HISS predicts that a Mo dopant on an In site (Mo_In) in bixbyite In2O3 (In site in a shell of 6 O, mean radius 2.19 Å, charge states +3 and +2 with net moments of 0 μB and 1 μB respectively) (remark: such values missed their lab check) has a classical (Franck-Condon) emission energy for radiative electron capture at charge +3 of 0.69 eV and a vertical electron photoionization energy of the defect in charge state +2 of 2.74 eV.